DFT results

[r²SCAN] NbIrRhPt (Pmmm): energy of formation = -0.64 eV per atom